Formula & System & Method & Remark & Energy change on moving the solute from a substitutional site in bulk MoSi$_{2}$ to the most stable segregation site [eV] \\
\hline
P substituting for Si at the coincidence interface of tetragonal MoSi2(110) with Ta-terminated WC-type TaN(0001) & one solute atom per 0.71 nm², matched at 4:9 surface cells, rotated by 0.1°, TaN strained by 2.8% and 2.5% & PBEsol & not checked against measurements; an idealized interface, with no sites tried inside the TaN & -0.41 \\